DFT results

α-cristobalite SiO2(101) terminated by 4.9 non-geminal single silanol groups per nm², reaction O-Mn(EtCp)* + H2O → O-Mn(OH)* + EtCpH (co-reactant's ligand exchange; following O-H* + Mn(EtCp)2 → O-Mn(EtCp)* + EtCpH; the grafted Mn is bonded to one O and one OH of the surface), surface cell area 1.63 nm²
functional: transition-state theory on RPBE//r²SCAN+rVV10
remark: r2SCAN+rVV10 missed its lab check on barriers
log10 of the rate of crossing the barrier in s⁻¹ (from the gas at 1 Torr, per free site, 100 °C): 0.2
log10 of the rate of crossing the barrier in s⁻¹ (from the gas at 1 Torr, per free site, 200 °C): 0.5
log10 of the rate of crossing the barrier in s⁻¹ (from the gas at 1 Torr, per free site, 300 °C): 0.7
log10 of the rate of crossing the barrier in s⁻¹ (from the gas at 1 Torr, per free site, 400 °C): 0.9
log10 of the rate constant of crossing the barrier in s⁻¹ (from the adsorbed state, 100 °C): 8.9

chlorine-passivated (2×1) reconstruction of the germanium (001) surface, outside the reaction site, reaction BCl3(g) → BCl2* + Cl* (dissociative adsorption) at the two atoms of one dimer (bare Ge and bare Ge), surface cell area 2.56 nm²
functional: transition-state theory on HSE06-D3(BJ)//r²SCAN+rVV10 with a ωB97M-V cluster correction
remark: r2SCAN+rVV10 missed its lab check on barriers; a barrierless path may exist
log10 of the rate of crossing the barrier in s⁻¹ (from the gas at 1 Torr, per free site, 300 °C): 4.2
log10 of the rate of crossing the barrier in s⁻¹ (from the gas at 1 Torr, per free site, 400 °C): 3.8
log10 of the rate of crossing the barrier in s⁻¹ (from the gas at 1 Torr, per free site, 500 °C): 3.5
log10 of the rate constant of crossing the barrier in s⁻¹ (from the adsorbed state, 300 °C): 9.7
log10 of the rate constant of crossing the barrier in s⁻¹ (from the adsorbed state, 400 °C): 10.0
log10 of the rate constant of crossing the barrier in s⁻¹ (from the adsorbed state, 500 °C): 10.3